Simulation summary

Q: What does r2SCAN+rVV10 give for the Pt_Zr defect in 1T-ZrTe2 (1 in 9) (remark: doubtful: it includes the strain energy of another functional's geometry)?
A: The substitution energy is 3.02 eV.

Task: estimate the DFT (r2SCAN) result for a neutral Al vacancy (10-fold site) in PdAl5 (space group I4/mcm) (48-atom cell, Al-rich).
Answer: energy of formation 0.75 eV

Task: estimate the r2SCAN+rVV10 result for MoTaS3Te (space group P2/m).
Answer: atomic volume 20.4 Å³/atom

Measurements on undoped GeO2 (rutile, P42/mnm) find an optical gap of 5.35 eV (direct-allowed transition).
Q: What does DD-r2SCANH give for V substituting for Ge in rutile GeO2 (space group P42/mnm) (1 in 8)?
A: The calculated largest gap near E_F is 4.303 eV, the calculated highest occupied to lowest unoccupied eigenvalue gap is 4.303 eV, the M_tot per cell is 1 μB and the largest local magnetic moment (spin contribution) is 1.005 μB.